Simulation summary

Task: estimate the AM05 result for the (001) surface plane of Rh₂Pt₃ (I4/mmm) (t_film = 9.7 Å).
Answer: density of states within about 0.2 eV of the Fermi energy 1.902 states/eV per atom

Task: estimate the r2SCAN result for Ba on the Rb site in Cs₃RbBr₄ (I4/mmm) (on 1 of 5 sublattice sites).
Answer: lattice constant a 7.278 angstrom, c lattice constant 14.51 angstrom, mean dopant-site bond length (CN = 6) 3.276 angstrom and relative change in mean atomic volume 1.692 %

Task: estimate the PBEsol result for the (010) surface plane of Nb₂Ni₂GeSi (Pmc2₁) (t_film = 14.2 Å).
Answer: surface energy σ 2.59 J/m²

Task: estimate the r2SCAN result for the (10-10) surface of Ca3Pd2In3Ge (P-62m) (13.1 Å film).
Answer: mean nearest-neighbor separation 2.861 angstrom, film thickness (nucleus to nucleus) 11.68 angstrom and separation of the closest pair of atoms 2.713 angstrom

Q: What does TPSSh give for Se on the I site in Rb₂N₃I (P4/mbm) (on 1 of 8 sublattice sites) (remark: doubtful: differences from other cells or methods may come from unequal k-meshes, smearings or other settings)?
A: The largest local magnetic moment (spin contribution) is 0.491 Bohr magnetons.

Q: What does LDA give for Sc₄SeS₃Te₂ (Cm) (remark: doubtful: it includes the strain energy of another functional's geometry)?
A: The enthalpy of mixing ΔH_mix from the R3m end members Sc₂Se₂Te and Sc₂S₂Te is 7.611 meV atom⁻¹.

Q: What does HSE06 give for a neutral Pt vacancy defect (next to 8 Pt and 4 Y) in YCrPt₆ (P4/mmm) (supercell of 32 atoms)?
A: The largest local magnetic moment (spin contribution) is 3.473 Bohr magnetons.

Q: What does PET-OMat-S (machine-learned potential) give for Nb₃VMo₂Si₂ (Pmm2)?
A: The transverse acoustic velocity vT in polycrystalline form is 3.482 km s⁻¹ and the Debye temperature derived from elastic moduli is 463.5 K.

Task: estimate the PET-OMat-S (machine-learned potential) result for neutral Sc on the Au site in ScPdAuAg (I4̄m2) (32-atom supercell, referenced to the pure elements).
Answer: defect formation enthalpy ΔHf 0.62 eV

Task: estimate the r2SCAN result for In4AlP4As (I-4m2).
Answer: formation energy from the elements -0.43 eV per atom

Task: estimate the LDA result for the (010) surface plane of WAlO₄ (Cmmm) (t_film = 13.3 Å).
Answer: workfunction 5.53 eV

Task: estimate the r2SCAN result for Ga on the Sn site in SrIn₂SnO₆ (R3) (on 1 of 4 sublattice sites).
Answer: M_tot per cell 1 Bohr magnetons and largest local magnetic moment (spin contribution) 0.225 Bohr magnetons